At the r²SCAN+rVV10 shifted to the HSE06 gap level, Pb2Li2O3 in P21/c shows an E_onset (direct absorption, α = 1/μm) of 3.33 eV, a calculated optical absorption onset relative to E_g of 0.40 eV, an E_onset (direct absorption, α = 10/μm) of 3.58 eV, a linear absorption coefficient (direct transitions, 589 nm) of 0.00 per μm and an ideal solar cell efficiency for a 0.5 μm thick absorber with direct absorption only of 2.0 %.